Simulation summary

MACE-MPA-0 (machine-learned potential) gives tetragonal HgNaSbTe4 [I-4] (remark: doubtful: it relaxed to a cell whose proportions differ from the given one's by over 8%; without LO-TO splitting) a maximum zone-center phonon frequency (no LO-TO splitting) of 182 cm⁻¹. DFT-LDA gives tetragonal gold aluminum sulfide (AuAlS2) [P4_2/m] (remark: without LO-TO splitting) a maximum zone-center phonon frequency (no LO-TO splitting) of 508 cm⁻¹. HSE gives BaAl2SiSn [P3m1] (remark: without LO-TO splitting) a maximum zone-center phonon frequency (no LO-TO splitting) of 317 cm⁻¹. r²SCAN predicts that trigonal potassium silver iridium chloride (K2AgIrCl6) [P-3m1] (-0.5% strain applied along the [1-100] axis) (remark: without LO-TO splitting) has a maximum zone-center phonon frequency (no LO-TO splitting) of 319 cm⁻¹.